MnBr2 in P63mc, sheet, 1 layer
functional: hybrid DFT (HSE06)
E_vac − E_VBM: 7.19 eV

orthorhombic Al₄N₃P in Cmc2₁, C-for-N substitution (site 1 of 2), substituted fraction x = 1/18
functional: hybrid DFT (HSE06)
lattice parameter a: 6.682 Å
unit cell dimension b: 11.31 Å
length of lattice vector c: 5.272 Å
mean dopant–neighbour distance over the 4 closest atoms: 1.997 Å
change in average atomic volume: 0.489 %

BaCu2In in P63/mmc
functional: MACE-MPA-0 (machine-learned potential)
remark: without LO-TO splitting
top zone-centre optical mode: 173 cm⁻¹

tetragonal Cs₂N₃Br (100) surface in P4/mbm, 9.4 Å thick film
functional: DFT (PBEsol)
E_vac − E_VBM: 5.08 eV

monoclinic KNaTl₂O₂ (010) surface in Cm, 7.1 Å thick film
functional: DFT (LDA)
E_vac − E_VBM: 4.10 eV

AuAg2 in Fddd, Ga substituting for Au, 1 in 8
functional: hybrid DFT (HSE06)
density of electronic states g(E) within roughly 0.4 eV on either side of the Fermi level: 0.237 states/eV per atom

6R-tantalum diselenide
functional: TASK
density of electronic states g(E) within roughly 0.4 eV on either side of the Fermi level: 0.510 states/eV per atom

BaSr2Mg3O6 in C2
functional: SevenNet-0 (machine-learned potential)
bulk elastic modulus: 79 GPa